When the gas-phase oxygen transfer Pt(CH3)2(cod) + N2O → PtO(CH3)2(cod) + N2 (cod: 1,5-cyclooctadiene) is calculated with ωB97X-D3(BJ), the S(TS) − S(separated reactants) at 298 K and 1 bar on the singlet spin surface is -127.7 J/(mol K) and the zero-point energy of the singlet transition state relative to the separated reactants is -7.2 kJ mol⁻¹.
When the gas-phase insertion reaction of SiF2 with PtCl2(CO)2 giving Pt(SiClF2)Cl(CO)2 is calculated with ωB97X-D3(BJ), the S(TS) − S(separated reactants) at 298 K and 1 bar on the singlet spin surface is -159.5 J/(mol K) and the zero-point energy of the singlet transition state relative to the separated reactants is 2.3 kJ mol⁻¹.